We ran rMS-RPBEl on tetragonal CrRh4 (I4/m, tetragonal) and found that its mean density of states in a window of roughly ±0.2 eV centred on EF is 0.929 states/eV per atom, its spin polarization near the Fermi level is 26.23 % and its largest atomic spin magnetic moment is 2.525 Bohr magnetons. When tetragonal Cu3Ge (I4/mmm, tetragonal) is calculated with DFT-LDA, the mean density of states in a window of roughly ±0.2 eV centred on EF is 0.249 states/eV per atom and the average Fermi velocity is 8.770 10⁵ m/s. We ran DFT-LDA on hexagonal RbKHgP (P63mc, hexagonal) (on the lattice of RbKNaP) and found that its mean density of states in a window of roughly ±0.2 eV centred on EF is 0.687 states/eV per atom. When NbCo2Zn (Fm-3m) is calculated with DFT-LDA, the mean density of states in a window of roughly ±0.2 eV centred on EF is 0.993 states/eV per atom, the average Fermi velocity is 2.069 10⁵ m/s and the largest atomic spin magnetic moment is 0.003 Bohr magnetons.